compound, symmetry, functional, bulk elastic modulus [GPa]
BeCd2Zn2S5, Imm2, PBEsol, 74
InAl2, "I4/mmm, #139", PET-OMat-S (machine-learned potential), 51
CuHg2GaSe4, "I-4, #82", GAM, 39
ordered K0.5Na0.5CN, "C2/c, #15", PBEsol, 18
ZrCuGa, "F-43m, #216", PBEsol, 125
Ca4P2HI, R-3m, PBEsol, 33
BaTe3 (barium tritelluride), "Cmcm, #63", r²SCAN, 16
Zn2PdNi, P4/mmm, HISS, 154